Calculated properties

| Formula | Symmetry | Case | Theory | Result |
|---|---|---|---|---|
| Ti₂WNi | Fm-3m, no. 225 | +1.5% axial strain along [001] at fixed cross-section | HSE | density of electronic states g(E) within roughly 0.2 eV on either side of the Fermi level 0.309 states/eV per atom; mean Fermi speed 3.829 10⁵ m/s; E_strain 3.127 meV/atom; longitudinal stress in uniaxial tension (+) or compression (−) 4.621 GPa |
| CuInAu₂Sn₂ | R3m, no. 160 | - | mBEEF | density of electronic states g(E) within roughly 0.2 eV on either side of the Fermi level 0.316 states/eV per atom |